AM05 gives Si4Ti3Zr (space group Cc) (remark: doubtful: it includes the strain energy of another functional's geometry) an enthalpy of formation of -0.90 eV atom⁻¹.
PBE+D3(BJ) gives Ba2F8PbSn (space group P4mm) an enthalpy of formation of -3.11 eV atom⁻¹.
PBEsol predicts that MgCd2O3 (space group Imm2) has an enthalpy of formation of -1.61 eV atom⁻¹.
MACE-MPA-0+D3(BJ) (machine-learned potential) gives LuGa2AlO6 (space group R3) an enthalpy of formation of -2.78 eV atom⁻¹.